{"formula": "underdense amorphous InGaZnO4 of density 5.53 g/cm³", "case": "O atom (bonded to 2 In and 2 Zn at 1.89 to 2.38 Å), defect-free, quenched sample 1", "xc": "r2SCAN", "remark": "such values missed their lab check; a learned potential made the glass; the sign means little, as η is near 1", "¹⁷O quadrupole coupling constant (C_Q) [MHz]": -2.09, "electric-field-gradient (EFG) asymmetry η": 0.95}